At the r2SCAN with HSE06 band edges level, bismuth on the phosphorus site in zinc blende AlP [No. 216] (μ_Bi = 0 eV and μ_P = 0 eV, referenced to the elements) (remark: not checked against measurements) shows an E_form at the VBM (q = +2) of 1.92 eV, an E_form at the VBM (q = 0) of 2.34 eV and a defect formation energy at mid-gap of 2.34 eV.